First-principles data

Formula	Case	Method	Remark	Result
near-interface Ga vacancy, SiO₂ on the polar faces of GaN	3.3 Å inside GaN from interface 1, SiO₂/GaN on the (0001) Ga face	hybrid DFT (HSE06)	one site in one model; this method missed its lab check	E(0/-1) − E_V, with E_V of GaN 1.10 eV; E(-1/-2) − E_V, with E_V of GaN 1.66 eV; E(-2/-3) − E_V, with E_V of GaN 2.19 eV
an N vacancy with added F near the interface of Al2O3 on GaN(0001)	6.2 Å into the GaN from interface 2, the N face, (000-1), of GaN against Al2O3	TASK	one site in one model; a metastable level in HSE06; the same calculation in HSE06 missed its lab check	E(+2/+1) − E_V, with E_V of GaN 2.67 eV; E(+1/0) − E_V, with E_V of GaN 1.99 eV
an N vacancy near the interface of Si3N4 on GaN(1-100)	0.5 Å into the GaN from interface 2, at a site bonded to 3 Ga + 1 Si	hybrid DFT (HSE06)	one site in one model; one charge is only metastable; this method missed its lab check	E(-1/-2) − E_V, with E_V of GaN 4.22 eV; E_CBM(GaN) − ε(-1/-2) -1.01 eV; (-1/-2) charge transition level above the a-Si₃N₄ VBM 3.20 eV; (-1/-2) charge transition level below the CBM of amorphous Si₃N₄ 1.24 eV; E(-1/-3) − E_V, with E_V of GaN 4.14 eV; E_CBM(GaN) − ε(-1/-3) -0.93 eV
a Ga vacancy near the interface of HfO2 on GaN(0001)	3.5 Å into the GaN from interface 1, the Ga face, (0001), of GaN against HfO2, at a site bonded to 4 N	HISS	one site in one model; the defect moves or rebonds away from this site; includes a wider rearrangement of the stack; the same calculation in HSE06 missed its lab check	E(+3/+2) − E_V, with E_V of GaN 1.61 eV; E(+2/-2) − E_V, with E_V of GaN 1.98 eV
interstitial H near the interface of pseudomorphic Al0.5Ga0.5N on GaN(0001)	2.4 Å into the Al0.5Ga0.5N from interface 1, the Ga face, (0001), of GaN against Al0.5Ga0.5N, bonded to 1 N at charge +1, bonded to 1 Al + 2 Ga at charge -1	hybrid DFT (HSE06)	one site in one model; a metastable level; this method missed its lab check	E(0/-1) − E_V, with E_V of GaN 1.86 eV; E_CBM(GaN) − ε(0/-1) 1.35 eV; E(0/-1) − E_V, with E_V of Al₀.₅Ga₀.₅N 2.16 eV; E_CBM(Al₀.₅Ga₀.₅N) − ε(0/-1) 1.98 eV
V_O near the Al₂SiO₅/GaN(0001) interface	d = 1.1 Å into a-Al₂SiO₅ from interface 2 (GaN N face (000-1) / Al₂SiO₅), site bonded to 2×Al + 1×Si	TASK	one site in one model; a metastable level in HSE06; the same calculation in HSE06 missed its lab check	E(+1/0) − E_V, with E_V of GaN 1.30 eV
vacant Al site close to the coherent, pseudomorphic Al₀.₂₅Ga₀.₇₅N/GaN(0001) interface	6.1 Å from interface 2 into the Al₀.₂₅Ga₀.₇₅N facing the N-polar (000-1) face of GaN, bonded to 4 N	DFT (r2SCAN)	one site in one model; one charge is only metastable; the defect moves or rebonds away from this site; the same calculation in HSE06 missed its lab check	E(+4/+3) − E_V, with E_V of GaN -0.54 eV